DFT results

With r2SCAN meta-GGA, we obtain for Ga4Y2La (Immm) a computed band gap of 0.00 eV. Calculations on Na2TeBr6 (R-3) with HSE06 hybrid DFT yield a computed band gap of 3.22 eV. With r2SCAN meta-GGA, we obtain for Co3Mg2Ge (P6_3/mmc) a computed band gap of 0.00 eV. With HSE06 hybrid DFT, we obtain for Mg2UO10P2 (C2/m) a computed band gap of 3.84 eV. Calculations on CsK2Fe3P4O14Cl (P-1) with HSE06 hybrid DFT yield a computed band gap of 3.96 eV. With HSE06 hybrid DFT, we obtain for Pa2NHTe2 (Ibam) a computed band gap of 0.36 eV. With GW (G0W0@r2SCAN), we obtain for potassium pentavanadate (P31m) a computed band gap of 3.80 eV. Calculations on Sr2Ca2Mn3FeO12 (Pm) with r2SCAN+U yield a computed band gap of 0.00 eV. Calculations on Ti4SnTe8 (R-3m) with HSE06 hybrid DFT yield a computed band gap of 0.00 eV. With HSE06 hybrid DFT, we obtain for Cr4GaTe8 (F-43m) a computed band gap of 0.00 eV. With HSE06 hybrid DFT, we obtain for NiVTe2 (Cmce) a computed band gap of 0.27 eV. With HSE06 hybrid DFT, we obtain for Bi2GdLi2Na (P-3m1) a computed band gap of 0.23 eV. Calculations on Ag2SrSb2 (P4/nmm) with HSE06 hybrid DFT yield a computed band gap of 0.00 eV. Calculations on RbCdCo2Br8 (R-3) with HSE06 hybrid DFT yield a computed band gap of 0.17 eV. With r2SCAN meta-GGA, we obtain for In3RuLa3Ge2 (P-62m) a computed band gap of 0.00 eV. Calculations on PaCs5O6 (C2/m) with HSE06 hybrid DFT yield a computed band gap of 0.53 eV. Calculations on Ag2AsPSe4 (P1) with HSE06 hybrid DFT yield a computed band gap of 2.20 eV. With HSE06 hybrid DFT, we obtain for SrMn2P2O8 (P-1) a computed band gap of 5.00 eV. With r2SCAN meta-GGA, we obtain for HfTiB4 (P6/mmm) a computed band gap of 0.00 eV. With HSE06 hybrid DFT, we obtain for RbMgPO4·6H2O (Pmn21) a computed band gap of 6.68 eV. With HSE06 hybrid DFT, we obtain for IrSnAs (P21/c) a computed band gap of 0.00 eV. With HSE06 hybrid DFT, we obtain for ZnMoO2 (R-3m) a computed band gap of 0.00 eV. With HSE06 hybrid DFT, we obtain for CoNaFr2F6 (C2/m) a computed band gap of 3.97 eV. With HSE06 hybrid DFT, we obtain for (H3O)FeMo2O8·2H2O (P1) a computed band gap of 3.92 eV. Calculations on NiPdCuSn (F-43m) with r2SCAN meta-GGA yield a computed band gap of 0.00 eV. Calculations on calcium chromate (I4_1/a) with HSE06 hybrid DFT yield a computed band gap of 3.58 eV. Calculations on Th2NaP3 (Immm) with HSE06 hybrid DFT yield a computed band gap of 0.77 eV. With HSE06 hybrid DFT, we obtain for WHfK2O6 (Fm-3m) a computed band gap of 3.43 eV. Calculations on GaPd3La3 (C2/m) with r2SCAN meta-GGA yield a computed band gap of 0.00 eV. With HSE06 hybrid DFT, we obtain for CoAgAsO4 (I-4) a computed band gap of 2.75 eV. Calculations on NiScAs (P6_3mc) with HSE06 hybrid DFT yield a computed band gap of 0.00 eV. Calculations on Fr2AsOF5 (I4mm) with HSE06 hybrid DFT yield a computed band gap of 5.14 eV.